First-principles data

amorphous gallium zinc oxide with an atomic Ga:Zn ratio of 5:1, Ga atom (neighbours O at 1.86, 1.92, 1.92 and 1.94 Å; nearest metal Ga at 2.83 Å; 2.12 Å from the defect) at an O vacancy (charge +1; the missing O was bonded to 3 Ga and 1 Zn; nearest metals Ga at 1.7 Å, Ga at 2.1 Å, Ga at 2.1 Å, Zn at 2.7 Å and Ga at 3.5 Å) by r²SCAN (remark: a learned potential made the glass; this form is never the stable one in HSE06) → site-projected s spin magnetisation (PAW sphere) 0.012 electrons, p-orbital spin population in the atom's PAW sphere 0.035 electrons, spin-up minus spin-down d occupation in the atom's PAW sphere 0.015 electrons
a-In–Ga–Zn–O with cation ratio In:Ga:Zn = 3:1:2, O atom (neighbours In at 2.14 Å (which has 6 O), In at 2.15 Å (5 O), In at 2.20 Å (5 O), In at 2.53 Å (5 O); 2.52 Å from the defect) at an O vacancy (charge +1; the missing O was bonded to 3 In; nearest metals In at 2.0 Å, In at 2.0 Å, In at 2.2 Å, Ga at 3.5 Å and Zn at 3.7 Å) by LAK on r²SCAN geometries (remark: a learned potential made the glass; this form is never the stable one in HSE06) → site-projected s spin magnetisation (PAW sphere) 0.008 electrons, p-orbital spin population in the atom's PAW sphere 0.043 electrons
amorphous indium zinc oxide with an atomic In:Zn ratio of 2:1, Zn atom (neighbours O at 1.94, 1.95, 2.02 and 2.05 Å; H at 1.85 Å; nearest metal Zn at 2.75 Å; 1.85 Å from the defect) at interstitial H (charge 0; as H on metal; nearest metals Zn at 1.8 Å, Zn at 1.9 Å, Zn at 2.4 Å, In at 2.6 Å and In at 2.9 Å) by r²SCAN (remark: a learned potential made the glass; the structure isn't a minimum in HSE06; this form is never the stable one in HSE06) → site-projected s spin magnetisation (PAW sphere) -0.011 electrons, p-orbital spin population in the atom's PAW sphere -0.004 electrons, spin-up minus spin-down d occupation in the atom's PAW sphere 0.055 electrons
amorphous InGaZnO4, O atom (neighbours Ga at 1.88 Å (which has 4 O), Zn at 1.99 Å (4 O), Zn at 2.00 Å (4 O), Zn at 2.05 Å (4 O); 2.63 Å from the defect) at interstitial H (charge 0; as H on metal; nearest metals Zn at 1.7 Å, In at 2.2 Å, Ga at 2.7 Å, Ga at 3.1 Å and Ga at 3.2 Å) by LAK on r²SCAN geometries (remark: a learned potential made the glass; the structure isn't a minimum in HSE06; this form is never the stable one in HSE06) → site-projected s spin magnetisation (PAW sphere) 0.002 electrons, p-orbital spin population in the atom's PAW sphere 0.066 electrons
amorphous indium gallium oxide with an atomic In:Ga ratio of 1:1, O atom (neighbours In at 2.05 Å (which has 6 O), In at 2.05 Å (4 O), In at 2.14 Å (7 O), Ga at 2.25 Å (5 O); 3.05 Å from the defect) at an O vacancy (charge +1; the missing O was bonded to 3 In; nearest metals In at 2.0 Å, In at 2.0 Å, In at 2.4 Å, Ga at 3.2 Å and In at 3.5 Å) by HSE06 on r²SCAN geometries (remark: a learned potential made the glass; this form is never the stable one in HSE06) → site-projected s spin magnetisation (PAW sphere) 0.007 electrons, p-orbital spin population in the atom's PAW sphere 0.050 electrons
amorphous form of Ga2O3, Ga atom (neighbours O at 1.93, 1.94, 1.98, 2.03 and 2.12 Å; nearest metal Ga at 2.99 Å; 4.5 Å from the defect) at an O vacancy (charge +1; the missing O was bonded to 3 Ga; nearest metals Ga at 1.7 Å, Ga at 1.9 Å, Ga at 2.1 Å, Ga at 3.0 Å and Ga at 3.5 Å) by r²SCAN (remark: a learned potential made the glass; this form is never the stable one in HSE06) → site-projected s spin magnetisation (PAW sphere) 0.005 electrons, p-orbital spin population in the atom's PAW sphere 0.006 electrons, spin-up minus spin-down d occupation in the atom's PAW sphere 0.001 electrons
a-In–Ga–Zn–O with cation ratio In:Ga:Zn = 1:3:2, O atom (neighbours Ga at 1.81 Å (which has 3 O), In at 2.07 Å (5 O), In at 2.17 Å (6 O); 2.75 Å from the defect) at an O vacancy (charge +1; the missing O was bonded to 2 Ga and 1 Zn; nearest metals Ga at 1.7 Å, Ga at 1.8 Å, Zn at 2.0 Å, Ga at 2.7 Å and Zn at 3.4 Å) by r²SCAN (remark: a learned potential made the glass; this form is never the stable one in HSE06) → site-projected s spin magnetisation (PAW sphere) 0.003 electrons, p-orbital spin population in the atom's PAW sphere 0.041 electrons
a-In–Ga–Zn–O with cation ratio In:Ga:Zn = 5:1:3, O atom (neighbours In at 2.11 Å (which has 5 O), In at 2.14 Å (6 O), In at 2.15 Å (4 O), In at 2.17 Å (5 O); 2.64 Å from the defect) at an O vacancy (charge +1; the missing O was bonded to 4 In; nearest metals In at 2.0 Å, In at 2.4 Å, In at 2.6 Å, In at 2.6 Å and Zn at 3.3 Å) by LAK on r²SCAN geometries (remark: a learned potential made the glass; it may ionize in a larger cell) → site-projected s spin magnetisation (PAW sphere) 0.009 electrons, p-orbital spin population in the atom's PAW sphere 0.052 electrons